DFT results

Compound & Space group & Method & Bulk modulus [GPa] \\
\hline
B$_{22}$P$_3$Se$_4$ & P-3m1, trigonal & r²SCAN & 66 \\